{"compound": "methylated silica glass (SiCOH) with equal numbers of methyl groups and Si atoms (simulation cell Si22C22O33H66)", "system": "reaction Si-CH3 + HF → Si-F + CH4 of one molecule with one Si-CH3 bond, at one 1.85 Å bond picked for a low product, with the attacked Si bonded to 3 O and 1 C, and the leaving C to 3 H and 1 Si at angles of 110°, 110° and 113° to the bond, with the molecule beside it, before it reacts", "method": "r2SCAN+rVV10", "remark": "the glass is a bond-switching model", "interatomic distance from the attacked Si center to the leaving-group C [Å]": 1.84, "r(Si_attacked–F_molecule) [Å]": 3.32, "separation between the incoming molecule's F and the transferred H [Å]": 0.96, "distance between the leaving C and the transferred H [Å]": 3.19}
{"compound": "OSG (SiCOH) with two methyl groups per three Si atoms (modeled as Si27C18O45H54)", "system": "reaction Si-CH3 + H2S → Si-SH + CH4 of one molecule with one Si-CH3 bond, at one 1.84 Å bond picked for a low product, with the attacked Si bonded to 3 O and 1 C, and the leaving C to 3 H and 1 Si at angles of 110°, 111° and 111° to the bond, with the molecule beside it, before it reacts", "method": "r2SCAN+rVV10", "remark": "the glass is a bond-switching model", "interatomic distance from the attacked Si center to the leaving-group C [Å]": 1.84, "r(Si_attacked–S_molecule) [Å]": 5.97, "separation between the incoming molecule's S and the transferred H [Å]": 1.34, "distance between the leaving C and the transferred H [Å]": 3.69}
{"compound": "amorphous hydrogenated silicon carbide (a-SiC:H) containing 42 at.% hydrogen (Si40C44H60 model)", "system": "reaction Si-C + HF → Si-F + H-C of one molecule with one Si-C bond, at one 1.9 Å bond picked for a low transition state, with the attacked Si bonded to 4 C, and the leaving C to 4 Si at angles of 84°, 104° and 136° to the bond, in the product", "method": "r2SCAN+rVV10", "remark": "the glass is a bond-switching model", "interatomic distance from the attacked Si center to the leaving-group C [Å]": 3.04, "r(Si_attacked–F_molecule) [Å]": 1.66, "separation between the incoming molecule's F and the transferred H [Å]": 1.95, "distance between the leaving C and the transferred H [Å]": 1.09}
{"compound": "a-SiOC (9 at.% C, H-free, Si42C10O64 supercell)", "system": "reaction Si-C + H2O → Si-OH + H-C of one molecule with one Si-C bond, at one 1.98 Å bond picked for a low product, with the attacked Si bonded to 3 O and 1 C, and the leaving C to 4 Si at angles of 108°, 108° and 120° to the bond, in the product", "method": "r2SCAN+rVV10", "remark": "the glass is a bond-switching model", "interatomic distance from the attacked Si center to the leaving-group C [Å]": 3.92, "r(Si_attacked–O_molecule) [Å]": 1.64, "separation between the incoming molecule's O and the transferred H [Å]": 3.89, "distance between the leaving C and the transferred H [Å]": 1.10}
{"compound": "amorphous SiCN:H with a hydrogen content of 39 at.% (simulation cell Si36N22C28H54)", "system": "reaction Si-C + H2O → Si-OH + H-C of one molecule with one Si-C bond, prior to cleavage of a single 1.92 Å Si–C bond chosen for a low-lying transition state, molecule next to it, target Si bearing 2 N and 2 C, departing C bearing 1 H and 3 Si at 93°, 102° and 146° to that bond", "method": "r2SCAN+rVV10", "remark": "the glass is a bond-switching model", "interatomic distance from the attacked Si center to the leaving-group C [Å]": 1.93, "r(Si_attacked–O_molecule) [Å]": 4.22, "separation between the incoming molecule's O and the transferred H [Å]": 0.97, "distance between the leaving C and the transferred H [Å]": 5.05}